trigonal ordered Sc$_{0.5}$Ga$_{0.5}$N (No. 156), (11$\bar{2}$0) in-plane biaxial strain of +3% by DFT-PBE (remark: doubtful) → hole conductivity effective mass (directional harmonic mean) 0.931 m₀
LaLuAl2O6 (P-3m1) by DFT-PBEsol → hole conductivity effective mass (directional harmonic mean) 1.927 m₀